CaScIO6 (P-31c) was studied in r2SCAN, where its volume equals 13.3 Å³ per atom.